{"compound": "BaCd₁₁", "space_group": "I4₁/amd", "method": "r²SCAN", "plasma frequency [eV]": 3.67, "rms Fermi velocity [×10⁵ m/s]": 7.70, "resistivity times mean free path [×10⁻¹⁶ Ω m²]": 30.6, "lowest plasma frequency [eV]": 3.31, "highest plasma frequency [eV]": 3.84, "resistivity times mean free path along best axis [×10⁻¹⁶ Ω m²]": 28.5}
{"compound": "RbCuPu₂S₄", "space_group": "Cmcm", "method": "r²SCAN", "energy above hull [meV/atom]": 0.0, "cohesive energy [eV/atom]": 4.63, "density [g/cm³]": 6.46, "formation energy with spin-orbit coupling [eV/atom]": -1.733}
{"compound": "MnInVF₆", "space_group": "C2", "method": "HSE06", "computed band gap [eV]": 3.1}
{"compound": "Zn5Ga4Al", "space_group": "Pmmn", "method": "r²SCAN", "width of hyperbolic range [eV]": 0.00, "mean interband ε2 from 800 to 2500 nm": 114}
{"compound": "Tl2(SH)Br", "space_group": "P21/m", "method": "r2SCAN+rVV10", "mean Bader basin volume (Tl) [Å³]": 29.6, "mean Bader basin volume (H) [Å³]": 5.7, "mean Bader basin volume (S) [Å³]": 28.0, "mean Bader basin volume (Br) [Å³]": 36.5}
{"compound": "Ba₃Be₂[B₄O₉(OH)](BO₃)", "space_group": "Cm", "method": "r2SCAN shifted to the HSE06 gap", "refractive index at long wavelengths": 1.65, "electronic permittivity": 2.72, "refractive index at 589 nm": 1.66, "birefringence at long wavelengths": 0.049, "birefringence at 589 nm": 0.051, "Abbe number": 68}
{"compound": "Mo₃Mn", "space_group": "Pm3̄n", "method": "r²SCAN", "unscreened plasma energy of free electrons [eV]": 2.47, "lowest plasmon [eV]": 11.07, "plasmonic quality −ε1/ε2 at 633 nm": 0.23, "sunlight absorbed by an opaque piece [%]": 32, "daylight through a 10 nm film [%]": 12, "mean interband ε2 from 800 to 2500 nm": 80}
{"compound": "CsB₃O₅", "space_group": "P2₁2₁2₁", "method": "r²SCAN", "distance to the next valence band [eV]": 0.00}
{"compound": "NpOsPN", "space_group": "P4/nmm", "method": "r²SCAN", "interband ε2 (0.5 eV)": 34, "interband ε2 (0.75 eV)": 21, "interband ε2 (1 eV)": 14, "interband ε2 (1.25 eV)": 15, "interband ε2 (1.5 eV)": 16, "interband ε2 (2 eV)": 16}
{"compound": "Ba₂Zn₃Sb₂O₂", "space_group": "I4/mmm", "method": "r²SCAN", "reflectance (450 nm) [%]": 40, "reflectance (550 nm) [%]": 36, "reflectance (633 nm) [%]": 33, "reflectance (650 nm) [%]": 33}
{"compound": "RbTaF₆", "space_group": "R3̄", "method": "r²SCAN", "hole mass (in the ab plane) [m_e]": 22, "hole mass (along c) [m_e]": 42}
{"compound": "CsAcGeO₄", "space_group": "P2₁/m", "method": "HSE06", "computed band gap [eV]": 5.3}
{"compound": "YHgIn₂", "space_group": "P4/mmm", "method": "r²SCAN", "mean Bader charge (Y) [e]": 1.53, "mean Bader charge (Hg) [e]": -0.86, "mean Bader charge (In) [e]": -0.33}
{"compound": "C7H10N2O2", "space_group": "P-1", "method": "HSE06", "computed band gap [eV]": 4.6}
{"compound": "Ba₂Ag₃Zn₂", "space_group": "C2/m", "method": "r²SCAN", "interband ε2 (0.5 eV)": 63, "interband ε2 (0.75 eV)": 42, "interband ε2 (1 eV)": 33, "interband ε2 (1.25 eV)": 27, "interband ε2 (1.5 eV)": 19, "interband ε2 (2 eV)": 13}
{"compound": "Hf2Rh5AlB2", "space_group": "P4/mbm", "method": "r²SCAN", "colour CIELAB (L*)": 75, "colour CIELAB (a*)": 0.00, "colour CIELAB (b*)": 5, "colour CIELAB (C*)": 5}